DFT results

compound; case; functional; remark; energy relative to AbbA BccB stacking [meV per unit cell]; interlayer spacing between the facing atomic planes [Å]
parallel-stacked bilayer InSe halfway between the AbbA BccB and AbbA CaaC stackings; at -4% biaxial strain, sites lettered from the bottom, anions in capitals; r²SCAN+rVV10; not checked against measurements; 14.43; 3.305